Crystal, Space group, System, Theory, Remark, Formation energy [eV]
Mn6N, C2/m, "neutral Mn_N center, 28-atom simulation cell, Mn-rich chemical potentials", SOGGA, doubtful: it includes the strain energy of another functional's geometry, 2.7
AuGaSnZr, Pmmm, "neutral Au_Zr center, 32-atom supercell, referenced to the pure elements", r2SCAN, -, 2.7